First-principles data

We ran r²SCAN+D3(BJ) on InAl3AsBi3 in Amm2, no. 38 and found that its E_form is -0.1 eV/atom.

We ran DFT (LDA) on SnGe2S6 in Fdd2, no. 43 (remark: doubtful: it includes the strain energy of another functional's geometry) and found that its E_form is -0.4 eV/atom.

When Ca8AgAu3 in P422 is calculated with DFT-r2SCAN, the E_form is -0.5 eV/atom.

When LiZnAsO4 in I-4, no. 82 is calculated with DFT-PBEsol, the E_form is -1.6 eV/atom.

We ran DFT-r2SCAN on Ac4SeS3Te2 in Cm, no. 8 and found that its E_form is -2.4 eV/atom.

We ran r²SCAN+SOC on Ga8P5Sb3 in Pm, no. 6 (remark: doubtful: it includes the strain energy of another functional's geometry) and found that its E_form is -0.3 eV/atom.

When B4P3N in Imm2 is calculated with DFT-HSE06 (remark: doubtful: it includes the strain energy of another functional's geometry), the E_form is -0.2 eV/atom.

We ran RPA@r²SCAN on ZrTa2C in Cmmm and found that its E_form is -0.5 eV/atom.